{"formula": "Ti5Pt4NiGe5", "sg": "Cm, monoclinic", "xc": "HSE06 hybrid DFT", "calculated width of the largest electronic gap close to EF [eV]": 1.212, "calculated E_gap (HOMO-LUMO) [eV]": 1.212}
{"formula": "Cu2HgSiS4", "sg": "Pmn21, orthorhombic", "case": "substitutional Hf on the Hg site, substitution level 1/4", "xc": "HSE06 hybrid DFT", "calculated width of the largest electronic gap close to EF [eV]": 1.081, "calculated E_gap (HOMO-LUMO) [eV]": 1.081}